Calculated properties

Calculations on polar orthorhombic (Pca21) ZrO2 with Zn on 6.25% of the cation sites and compensating vacancies on 3.12% of the O sites (stress-free, one quasi-random Zr30Zn2O62 cell, uniform polarization reversal through the tetragonal structure) with HSE06 on r2SCAN+rVV10 geometries (remark: not checked against measurements) yield a switching barrier Eb of 14.8 meV per formula unit.

Calculations on the gas-phase ligand-exchange reaction Ti(CH₃)Cl₃ + Si₂H₆ → TiHCl₃ + CH₃SiH₂SiH₃ with ωB97X-D3(BJ) yield a Ti-H distance (new bond, first product) of 1.65 Å, a Ti-H Mayer BO (bond formed, product 1) of 0.97, a Hirshfeld charge of Ti in the first product of 0.44 e, a new Si–C bond length in the second product of 1.88 Å, a Mayer bond order (MBO) of the newly formed Si–C bond in the second product of 1.11 and a q_Hirshfeld(Si) at the reaction site in the second product of 0.23 e.

Calculations on RuAl (CsCl-type) Σ7(321)[1̄11] STGB with Ru substituted for Al (segregant areal density 1.0 nm^-2) with r²SCAN yield a shortest Ru–Ru interatomic distance of 2.40 Å, a minimum Ru-Al distance of 2.74 Å, a QTAIM (Bader) atomic charge of the Ru solute of -0.26 e and a dilation normal to the GB plane relative to the clean GB of 0.03 Å.

With r2SCAN+rVV10, we obtain for the etch step COF2(g) → COF (on 1 N and 1 Si) + F (on 1 Si) (COF2 breaking its C-F bond) on bare β-Si3N4(0001) (1.50 nm² cell) (remark: the surface is metastable, as it has a lower form; charges from the smooth valence density) a total Bader charge of the gas-derived atoms in the adsorbed product state of -0.62 e.

With r2SCAN+rVV10, we obtain for the reaction [C4H9O3P]H* + RuCp2 → [C4H9O3P]Ru(C5H5)* + CpH (RuCp2 = bis(cyclopentadienyl)ruthenium) at a full inhibitor layer of butylphosphonic acid (bound by BuPO3H2 → PC4H10O3* + ½ H2; 5.4 per nm²) on bare Cu(111) (1.48 nm² cell) (remark: not checked against measurements; from a constrained structure, not a true saddle) an apparent barrier (transition state vs. separated reactants) of 5.84 eV and an Ea from the adsorbed state of 6.29 eV.

With r2SCAN+rVV10 with PBEsol's Born charges and ε∞, we obtain for a rutile TiO₂/HfO₂ (100) superlattice (3 and 1 cation planes in turn, stress-free, space group P2, the ideal rutile cell's axes, single domain at 0 K and fixed strain) (remark: this method missed its lab check; the cell is polar, so this may be a frozen ferroelectric's response; undoped rutile TiO2 comes out much too soft) a minimum principal static relative permittivity of 64.4, an intermediate principal value of the static permittivity tensor of 81.7 and a largest eigenvalue of the static dielectric tensor of 121.

With harmonic transition-state theory on optB88-vdW//rev-vdW-DF2, we obtain for the reaction MoO2Br* → MoO2* + Br* on Mo(111) (remark: the same calculation in rev-vdW-DF2 missed its lab check on barriers) a log10 kf(200 °C) in s⁻¹ of 10.6, a log10 kf(300 °C) in s⁻¹ of 11.0, a log10 kf(400 °C) in s⁻¹ of 11.2 and a log10 of the reverse reaction rate per site in s⁻¹ at unit coverages and 300 °C of 8.6.

Calculations on cubic zinc-blende GaN with 25% of the cations substituted by Mg and 12.5% by Ta (0 GPa, Ga₃₀Mg₁₂Ta₆N₄₈ quasirandom supercell, single configuration) with r2SCAN+rVV10 (remark: not checked against measurements) yield a lattice parameter a of 4.586 Å.

Calculations on a short-circuited TiC(111)/Al₀.₆₇Sc₀.₃₃N(0001)/TiC(111) capacitor with a wurtzite film and Ti-terminated electrodes (ferroelectric: 8 cation layers, single domain, ordering: zigzag minority-cation chains, electrodes: rock-salt TiC strained to the ferroelectric, interfaces: abrupt) with TASK on r2SCAN+rVV10 geometries (remark: the same calculation in r2SCAN+rVV10 missed its lab check; the electrode is strained by up to 7.1%; a band edge is near the Fermi level in r2SCAN+rVV10, so carriers may spill into the film; includes any change in the interface's bonding) yield a ferroelectric modulation of the electron barrier height (polarisation away from minus towards the electrode) of 0.55 eV.

Calculations on monoclinic (P21/c) Hf0.5Zr0.5O2 with Y on 6.25% of the cation sites and compensating vacancies on 1.56% of the O sites (clamped to the polar phase's (001) plane at -3% biaxial strain, in its own lowest orientation, one quasi-random Hf15Zr15Y2O63 cell) with HSE06 on r2SCAN+rVV10 geometries (remark: not checked against measurements) yield a top of the occupied states relative to that of the polar orthorhombic Pca2_1 film, anion-aligned of -0.12 eV and an anion-aligned conduction band edge, with the polar Pca21 film's conduction band edge as zero of 0.21 eV.

Calculations on gaseous Cr(PF3)3 (name: tris(trifluorophosphine)chromium) with ωB97M-V//ωB97X-D3(BJ) (remark: a ground state's spin is unsure) yield an E(cation//cation) − E(cation//neutral) of -1.21 eV and a ΔE_relax (anion, neutral geometry → anion geometry) of -0.35 eV.

Calculations on In₂O₃ (cubic, Ia-3) with a substitutional Sc content of 9.5×10²⁰/cm³ (3.12% of In lattice sites) (periodic array of neutral dopants, site beside 6 O, at the undoped r2SCAN lattice, site symmetry 2) with r²SCAN (remark: not checked against measurements; another form is close in energy, and other methods may prefer it) yield a doping-induced linear strain coefficient β (ε = βN) of -0.84 Å3 and a computed change in Eg due only to the lattice strain from the dopants of 0.014 eV.

With transition-state theory on r2SCAN+rVV10, we obtain for the etch step (*O)SiF3 + NH3(g) → *OH + SiF3(NH2)(g) (NH3 breaking the last Si-O back bond; once the site has reacted with 2 HF) on α-cristobalite SiO₂(101) surface with 4.9 single silanols/nm² (cell area 1.63 nm²) (remark: this method missed its lab check on barriers; a higher saddle may lie on the way; a lower path may exist) a log₁₀[r(1 Torr, 250 °C)/s⁻¹] for reaction from the gas phase (r per free site) of -5.1, a log₁₀[r(1 Torr, 600 °C)/s⁻¹] for reaction from the gas phase (r per free site) of -2.4, a log10(k/s⁻¹) for barrier crossing from the adsorbed state at 25 °C of -12.8, a log10(k/s⁻¹) for barrier crossing from the adsorbed state at 250 °C of -1.6 and a log10(k/s⁻¹) for barrier crossing from the adsorbed state at 600 °C of 4.4.

Calculations on an additional O atom in a-W₂N (averaged over structural models, excluding tunneling) with RPBE + harmonic transition-state theory on rescaled r2SCAN geometries and vibrations (remark: not checked against measurements; a cell of the glass isn't fully settled; one hop may have a higher saddle; for H in metallic glasses such barriers are mostly above the measured ones; a learned potential made the glass; may be off by several orders of magnitude) yield a log₁₀[D(25 °C)/(m²/s)] of -47.0, a log₁₀[D(100 °C)/(m²/s)] of -38.9 and a log₁₀[D(400 °C)/(m²/s)] of -24.5.

With LAK on r2SCAN geometries, we obtain for an O atom (neighbours Zn at 1.91 Å (which has 4 O), Ga at 1.92 Å (5 O), Zn at 2.00 Å (4 O), Ga at 2.09 Å (4 O); 2.44 Å from the defect) at interstitial H (charge -1; as H on metal; nearest metals Ga at 1.6 Å, Zn at 2.0 Å, Ga at 2.6 Å, Zn at 3.1 Å and In at 3.2 Å) in amorphous InGaZnO4 of low density (5.53 g/cm³) (remark: such values missed their lab check; a learned potential made the glass; usually not the lowest form at this charge) a ¹⁷O quadrupole coupling constant (C_Q) of 2.45 MHz and an asymmetry ηQ of the quadrupole coupling tensor of 0.19.

With rev-vdW-DF2, we obtain for Si₂H₆ on Ni/Si-terminated NiSi(111) with 2.6 preadsorbed Si atoms per nm² (supercell area of 1.16 nm²) a Si–H bond length in the adsorbate of 1.50 Å and a d_Si–Si of the adsorbed species of 2.35 Å.